formula, symmetry, functional, result
HfTiAs2Te2, Imm2, r2SCAN, states at the Fermi level per eV per atom of its element (Hf 5d) 0.12; states at the Fermi level per eV per atom of its element (Ti 3d) 0.21; states at the Fermi level per eV per atom of its element (As 4s) 0.004; states at the Fermi level per eV per atom of its element (As 4p) 0.069; states at the Fermi level per eV per atom of its element (Te 5s) 0.001; states at the Fermi level per eV per atom of its element (Te 5p) 0.11
C16H13NO3, #4, r2SCAN+rVV10, mean Bader charge (C) 0.22 e; mean Bader charge (H) 0.11 e; mean Bader charge (O) -1.18 e; mean Bader charge (N) -1.31 e
Heusler Co2HfSn, Fm-3m, r2SCAN, states at the Fermi level 0.18 per eV per atom
Tutton salt Rb2Zn(SeO4)2·6H2O, -, r2SCAN, electron mass (at 20° from [10−1]) 0.58 m_e; electron mass (at 2° from [101]) 0.59 m_e; electron mass (along b) 0.61 m_e
Ag6SeCl12, R-3, r2SCAN+rVV10, nearest neighbours (Se–Cl) 2.43 Å; nearest neighbours (Ag–Cl) 2.50 Å
AgGaLa2Ru, #11, r2SCAN, volume 24.7 Å³ per atom
B3FeW3, #63, r2SCAN, "electrons per atom (filled shells, W 5d) 4.9; band centre from the Fermi level (filled shells, W 5d) -4.12 eV; electrons per atom (filled shells, Fe 3d) 6.8; band centre from the Fermi level (filled shells, Fe 3d) -2.87 eV; electrons per atom (filled shells, B 2p) 2.6; band centre from the Fermi level (filled shells, B 2p) -5.62 eV"
fcc Pd, -, r2SCAN, magnetisation 0.32 T; spin polarisation at Fermi level -79 %
Ti3Pd2Pt3, Immm, r2SCAN, states at the Fermi level 0.73 per eV per atom
NiP3Sr2Zn2, #194, r2SCAN, volume 20.2 Å³ per atom
Cu8Ga3Mg, #156, r2SCAN, reflectance (450 nm) 65 %; reflectance (550 nm) 73 %; reflectance (633 nm) 77 %; reflectance (650 nm) 76 %
GaLa3MnSe7, #173, r2SCAN+rVV10, shear modulus 25.6 GPa; Young's modulus 66.2 GPa; Poisson ratio 0.29; density 5.92 g/cm³; hydrostatic bulk modulus 53.3 GPa; universal anisotropy index 1.0